Calculated properties

Compound  Case  Theory  Interatomic distance R(Al-O) for the bond cleaved during the reaction [angstrom]  MBO of the Al–O bond that breaks in the reaction  Interatomic distance R(H-O) for the bond cleaved during the reaction [angstrom]  MBO of the H–O bond that breaks in the reaction  Al-O bond distance (bond that forms during the reaction) [angstrom]  Al–O Mayer BO (bond made in the reaction)
the reactant complex of the gas-phase reaction Al(CH3CH(CH3)O)(CH3)2 + Si(OH)2(OSiH3)2 → Al(OSi(OH)(OSiH3)2)(CH3)2 + CH3CH(CH3)OH  singlet; second reactant: a molecular model of a geminal silanol; surface modeled: silica  ωB97X-D3(BJ)  1.77  0.88  1.00  0.82  3.23  0.04